Simulation summary

Pt2RuIrO8 (space group Immm); LDA+SOC (remark: doubtful: it includes the strain energy of another functional's geometry); mixing enthalpy with respect to Cmmm RuPtO4 and Cmmm IrPtO4: 1.373 meV/atom